First-principles data

ordered Ta0.5Nb0.5Al3 (space group P4/mmm, tetragonal), neutral niobium on the tantalum site, supercell size: 32 atoms, reference: pure elements / optB88-vdW (remark: doubtful: it includes the strain energy of another functional's geometry) / defect formation energy -0.4 eV
Nb5Te4 (space group I4/m), neutral H interstitial, 27-atom cell, Nb-rich / MACE-MPA-0 (machine-learned potential) / defect formation energy -0.5 eV
ordered In0.5Ga0.5Sb (space group P-4m2, tetragonal), neutral antimony vacancy (next to 2 Ga and 2 In), supercell size: 24 atoms, reference: pure elements / r²SCAN (remark: doubtful: it includes the strain energy of another functional's geometry) / defect formation energy 2.6 eV
BaO2 (space group Immm, orthorhombic), neutral lithium interstitial, in-plane strain: -1.6% biaxial, plane: (100), cell size: 24 atoms, μ_O at the O-rich limit / GGA-PBEsol / defect formation energy 1.2 eV